Computed values

r2SCAN+rVV10 gives the (0001) surface of Fe3Al2Ge (space group P-3m1) (no spin) a surface energy γ of 2.81 J/m². DFT (r2SCAN) predicts that the (10$\bar{1}$0) facet of monosodium phosphoramidate (NaPO$_{3}$NH$_{3}$) (space group #173) has a surface energy γ of 0.56 J/m². r2SCAN+rVV10 predicts that the (100) surface of Cd2SnSiAs4 (space group I-4) has a surface energy γ of 0.85 J/m². DFT (r2SCAN) gives the (001) surface of SrB2S4 (space group P21/c) a surface energy γ of 0.39 J/m². DFT (r2SCAN) gives a MgZr$_{8}$(131) slab (space group #63) a surface energy γ of 1.80 J/m². DFT (r2SCAN) gives the (103) surface of Ca2Pt4GaGe3 (space group P-4m2) a surface energy γ of 0.97 J/m². DFT (r2SCAN) predicts that a V$_{3}$Mn$_{4}$Al(100) slab (space group #229) has a surface energy γ of 2.08 J/m². DFT (r2SCAN) predicts that a Ta$_{2}$WB$_{2}$(211) slab (space group #127) has a surface energy γ of 3.59 J/m². DFT (r2SCAN) predicts that the (210) surface of Hf2Ir (space group Fd-3m) has a surface energy γ of 2.18 J/m². DFT (r2SCAN) predicts that a Sr$_{3}$CaTi$_{4}$O$_{12}$(101) slab (space group #123) has a surface energy γ of 1.29 J/m². DFT (r2SCAN) gives the (10-10) surface of YBi3O6 (space group R-3) (remark: perhaps lowered by a distortion) a surface energy γ of 0.38 J/m². DFT (r2SCAN) predicts that the (110) surface of Sr3Bi2O (space group Pbam) has a surface energy γ of 0.54 J/m². DFT (r2SCAN) predicts that a HgIn$_{4}$P$_{4}$S(11$\bar{2}$3) slab (space group #160) has a surface energy γ of 0.70 J/m². DFT (r2SCAN) gives a MnFeSi$_{2}$(11$\bar{1}$) slab (space group #4) a surface energy γ of 2.02 J/m². DFT (r2SCAN) gives a La$_{2}$AgSe(010) slab (space group #63) a surface energy γ of 0.59 J/m². DFT (r2SCAN) predicts that a Zn$_{2}$GaPN$_{4}$(101) slab (space group #82) (remark: may be polar) has a surface energy γ of 2.32 J/m². DFT (r2SCAN) predicts that the (112) surface of ZnGa2GeN4 (space group I-42m) (remark: may be polar) has a surface energy γ of 2.51 J/m². DFT (r2SCAN) predicts that the (111) surface of Ta11Pt4 (space group P42/mnm) has a surface energy γ of 2.83 J/m². DFT (PBEsol) gives a Pd$_{2}$B(120) slab (space group #58) a surface energy γ of 1.74 J/m². r2SCAN+rVV10 gives a Fe$_{4}$Ni$_{3}$(02$\bar{1}$) slab (space group #2) a surface energy γ of 2.63 J/m². r2SCAN+rVV10 predicts that the (201) facet of cesium tungstate (Cs$_{2}$WO$_{4}$) (space group #62) has a surface energy γ of 0.37 J/m². DFT (r2SCAN) gives a PbMgO$_{3}$(11$\bar{2}$6) slab (space group #148) a surface energy γ of 1.23 J/m². DFT (r2SCAN) gives a TiZnGa$_{2}$(212) slab (space group #123) a surface energy γ of 1.41 J/m². r2SCAN+rVV10 gives the (11-20) surface of Bi3InTe6 (space group R3m) a surface energy γ of 0.53 J/m². DFT (r2SCAN) predicts that an Al$_{4}$C$_{2}$SeS(0001) slab (space group #156) has a surface energy γ of 0.03 J/m². DFT (r2SCAN) predicts that a CdZn$_{7}$Sn$_{8}$As$_{16}$(101) slab (space group #82) (remark: may be polar) has a surface energy γ of 0.76 J/m². DFT (PBEsol) gives a NaB$_{6}$(110) slab (space group #221) a surface energy γ of 1.83 J/m². DFT (r2SCAN) predicts that the (011) facet of calcium thiosilicate (Ca$_{2}$SiS$_{4}$) (space group #62) has a surface energy γ of 0.63 J/m². DFT (r2SCAN) predicts that a PdAg$_{6}$(11$\bar{2}$3) slab (space group #166) has a surface energy γ of 1.09 J/m². DFT (r2SCAN) gives a CuHf$_{6}$N$_{4}$(0001) slab (space group #166) a surface energy γ of 1.96 J/m². DFT (r2SCAN) gives the (10-10) surface of YNi4In6 (space group P-6m2) (no spin) a surface energy γ of 1.00 J/m². DFT (r2SCAN) predicts that the (101̄0) AlFe₂Tb surface (space group P3̄m1) has a surface energy γ of 1.42 J/m².